First-principles data

| Crystal | Symmetry | Functional | Remark | Result |
|---|---|---|---|---|
| monoclinic Nb2ScLuO8 | Cm, no. 8 | r2SCAN | doubtful | harmonic average of the effective mass of holes over crystal directions 4.257 m₀ |
| monoclinic LaCO | C2/m, no. 12 | SevenNet-l3i5 (machine-learned potential) | - | average volume per atom 17.3 A^3/atom |